{"compound": "W3Ge2Si4", "space_group": "I4/mmm", "system": "+0.75% biaxial strain in the (001) plane", "method": "revPBE", "density of electronic states g(E) within roughly 0.2 eV on either side of the Fermi level [states/eV per atom]": 0.131}
{"compound": "trigonal MoPbSe4", "space_group": "P3m1", "method": "LDA", "density of electronic states g(E) within roughly 0.2 eV on either side of the Fermi level [states/eV per atom]": 0.704}
{"compound": "trigonal Ge2PbSi", "space_group": "P3m1", "system": "using the SnSiGe2 cell parameters", "method": "PBEsol", "density of electronic states g(E) within roughly 0.2 eV on either side of the Fermi level [states/eV per atom]": 0.196}
{"compound": "tetragonal Au2Cu2InSb", "space_group": "I4mm", "method": "PBE", "density of electronic states g(E) within roughly 0.2 eV on either side of the Fermi level [states/eV per atom]": 0.302}
{"compound": "TiFe", "space_group": "Pm-3m", "system": "+3.6% biaxial strain in the (001) plane, other dimensions held", "method": "PBE", "remark": "doubtful", "density of electronic states g(E) within roughly 0.2 eV on either side of the Fermi level [states/eV per atom]": 0.334}
{"compound": "tetragonal Ni2TiW", "space_group": "P4/mmm", "system": "using the TiWRu2 cell parameters", "method": "WC", "density of electronic states g(E) within roughly 0.2 eV on either side of the Fermi level [states/eV per atom]": 1.552, "average electron speed at the Fermi level [10⁵ m/s]": 2.324}
{"compound": "cubic Fe", "space_group": "Im-3m", "system": "body-centred cubic before optimization", "method": "r2SCAN", "density of electronic states g(E) within roughly 0.2 eV on either side of the Fermi level [states/eV per atom]": 0.594, "average electron speed at the Fermi level [10⁵ m/s]": 5.104, "near-EF spin polarization [%]": -64.34, "highest spin moment of any atom [Bohr magnetons]": 2.742, "expt.": "ordered moment = 2.18 μB (for Fe, net of 3d and 4s parts, neutron diffraction)"}
{"compound": "monoclinic GeSi3Ti3Zr", "space_group": "Pm", "system": "biaxial ε∥ = +2.4%, (001) plane", "method": "LDA", "density of electronic states g(E) within roughly 0.2 eV on either side of the Fermi level [states/eV per atom]": 0.322}
{"compound": "L12 MnPt3", "space_group": "Pm-3m", "method": "MS2", "density of electronic states g(E) within roughly 0.2 eV on either side of the Fermi level [states/eV per atom]": 0.720, "near-EF spin polarization [%]": 23.18, "highest spin moment of any atom [Bohr magnetons]": 3.876, "expt.": "ordered moment = 3.64 μB (Cu3Au type, for Mn)"}
{"compound": "3C-Ag", "method": "LDA", "density of electronic states g(E) within roughly 0.2 eV on either side of the Fermi level [states/eV per atom]": 0.251, "average electron speed at the Fermi level [10⁵ m/s]": 14.69, "GH [GPa]": 36.89, "polycrystalline Young's modulus (Hill) [GPa]": 101.5, "C11 [GPa]": 158.4, "C12 [GPa]": 125.4, "expt.": "shear modulus = 28 GPa (fcc), Young's modulus = 76 GPa (fcc, annealed), C11 = 120 GPa (fcc, single crystal, 298 K), C12 = 89.7 GPa (single crystal, 293 K, isothermal)"}
{"compound": "orthorhombic C4RuSc3", "space_group": "Immm", "method": "PBEsol", "density of electronic states g(E) within roughly 0.2 eV on either side of the Fermi level [states/eV per atom]": 0.354}
{"compound": "orthorhombic Ga2In2SeTe3", "space_group": "Pmm2", "system": "under an applied pressure of 1.5 GPa", "method": "PBEsol", "density of electronic states g(E) within roughly 0.2 eV on either side of the Fermi level [states/eV per atom]": 0.391}
{"compound": "tetragonal Al2C2Ti3Y3", "space_group": "P4mm", "system": "+4.5% (100) biaxial strain, out-of-plane dimension fixed", "method": "PBE", "density of electronic states g(E) within roughly 0.2 eV on either side of the Fermi level [states/eV per atom]": 0.820, "E_strained − E_unstrained [meV atom⁻¹]": 49.11, "mean biaxial stress (tension positive) [GPa]": 8.135}
{"compound": "rhombohedral GePb", "space_group": "R-3m", "method": "r2SCAN", "density of electronic states g(E) within roughly 0.2 eV on either side of the Fermi level [states/eV per atom]": 0.428}
{"compound": "BiSe2", "space_group": "P63/mmc", "method": "PBE", "density of electronic states g(E) within roughly 0.2 eV on either side of the Fermi level [states/eV per atom]": 0.775}
{"compound": "orthorhombic Hf3Zr", "space_group": "Pmm2", "system": "biaxial ε∥ = -2.4%, (010) plane", "method": "PBEsol", "density of electronic states g(E) within roughly 0.2 eV on either side of the Fermi level [states/eV per atom]": 0.866, "average electron speed at the Fermi level [10⁵ m/s]": 3.011, "E_strained − E_unstrained [meV atom⁻¹]": 16.08, "mean biaxial stress (tension positive) [GPa]": -4.939}
{"compound": "tetragonal C5Si3Ta2", "space_group": "I-4m2", "system": "biaxial ε∥ = +0.8%, (001) plane", "method": "PBEsol", "density of electronic states g(E) within roughly 0.2 eV on either side of the Fermi level [states/eV per atom]": 0.421, "E_strained − E_unstrained [meV atom⁻¹]": 1.526, "mean biaxial stress (tension positive) [GPa]": 2.442}
{"compound": "CsCl-type RuSi", "system": "+3.6% [001]/[110] shear strain", "method": "LDA", "remark": "doubtful", "density of electronic states g(E) within roughly 0.2 eV on either side of the Fermi level [states/eV per atom]": 0.116}
{"compound": "L10 NiZn", "space_group": "P4/mmm", "system": "+0.5% uniaxial strain along [110]", "method": "WC", "density of electronic states g(E) within roughly 0.2 eV on either side of the Fermi level [states/eV per atom]": 0.298, "E_strained − E_unstrained [meV atom⁻¹]": 0.114, "longitudinal stress in uniaxial tension (+) or compression (−) [GPa]": 0.617}
{"compound": "rhombohedral AlCCr", "space_group": "R-3m", "method": "rev-vdW-DF2", "density of electronic states g(E) within roughly 0.2 eV on either side of the Fermi level [states/eV per atom]": 0.807}
{"compound": "CaF2-type NiSi2", "system": "+2% (111) biaxial strain, out-of-plane dimension fixed", "method": "PBE", "density of electronic states g(E) within roughly 0.2 eV on either side of the Fermi level [states/eV per atom]": 0.317, "average electron speed at the Fermi level [10⁵ m/s]": 6.921, "E_strained − E_unstrained [meV atom⁻¹]": 10.15, "mean biaxial stress (tension positive) [GPa]": 5.922}
{"compound": "trigonal MoN2W", "space_group": "P-3m1", "system": "biaxial ε∥ = +1%, (0001) plane", "method": "PBEsol", "density of electronic states g(E) within roughly 0.2 eV on either side of the Fermi level [states/eV per atom]": 0.431, "average electron speed at the Fermi level [10⁵ m/s]": 7.385, "E_strained − E_unstrained [meV atom⁻¹]": 4.154, "mean biaxial stress (tension positive) [GPa]": 6.694}
{"compound": "trigonal BaSi2", "space_group": "P-3m1", "method": "PBE", "density of electronic states g(E) within roughly 0.2 eV on either side of the Fermi level [states/eV per atom]": 0.332, "average electron speed at the Fermi level [10⁵ m/s]": 5.632, "Drude ħω_p (rms average over x, y and z) [eV]": 3.642, "intraband plasma energy for polarisation parallel to the basal plane [eV]": 3.879, "c-axis unscreened plasma energy [eV]": 3.115, "direction-averaged ρλ [10⁻¹⁶ Ω m²]": 24.76}
{"compound": "hexagonal Pd2SeTe", "space_group": "P-6m2", "system": "biaxial ε∥ = +2%, (0001) plane", "method": "PBE", "density of electronic states g(E) within roughly 0.2 eV on either side of the Fermi level [states/eV per atom]": 0.586, "E_strained − E_unstrained [meV atom⁻¹]": 7.671, "mean biaxial stress (tension positive) [GPa]": 2.930}
{"compound": "HfTaC2", "space_group": "P4/mmm", "method": "LDA", "density of electronic states g(E) within roughly 0.2 eV on either side of the Fermi level [states/eV per atom]": 0.267, "average electron speed at the Fermi level [10⁵ m/s]": 7.987}
{"compound": "SiPb", "space_group": "P63mc", "system": "at 2 GPa", "method": "MS2", "density of electronic states g(E) within roughly 0.2 eV on either side of the Fermi level [states/eV per atom]": 0.031}
{"compound": "MoTi", "space_group": "Pm-3m", "method": "SCAN", "density of electronic states g(E) within roughly 0.2 eV on either side of the Fermi level [states/eV per atom]": 1.700, "average electron speed at the Fermi level [10⁵ m/s]": 4.339, "C11 [GPa]": 250.7, "C12 [GPa]": 162.2, "C44 [GPa]": -7.58}
{"compound": "heazlewoodite (Ni3S2)", "method": "PBE", "density of electronic states g(E) within roughly 0.2 eV on either side of the Fermi level [states/eV per atom]": 0.420}
{"compound": "rhombohedral CCr2O", "space_group": "R-3m", "method": "LDA", "remark": "not the ground state", "density of electronic states g(E) within roughly 0.2 eV on either side of the Fermi level [states/eV per atom]": 1.170, "average electron speed at the Fermi level [10⁵ m/s]": 2.042, "near-EF spin polarization [%]": 36.94, "highest spin moment of any atom [Bohr magnetons]": 0.704}
{"compound": "tetragonal CaO6Ru2Sr", "space_group": "P4/mmm", "system": "under an applied pressure of 8 GPa", "method": "PBEsol", "remark": "doubtful", "density of electronic states g(E) within roughly 0.2 eV on either side of the Fermi level [states/eV per atom]": 0.499, "highest spin moment of any atom [Bohr magnetons]": 0.836}
{"compound": "orthorhombic Ga3PdSr", "space_group": "Cmcm", "system": "ε_[100] = +1%, uniaxial", "method": "r2SCAN", "density of electronic states g(E) within roughly 0.2 eV on either side of the Fermi level [states/eV per atom]": 0.277, "E_strained − E_unstrained [meV atom⁻¹]": 0.570, "longitudinal stress in uniaxial tension (+) or compression (−) [GPa]": 0.881}
{"compound": "rhombohedral AsC3Hf2Zr2", "space_group": "R-3m", "method": "PBE", "density of electronic states g(E) within roughly 0.2 eV on either side of the Fermi level [states/eV per atom]": 0.199}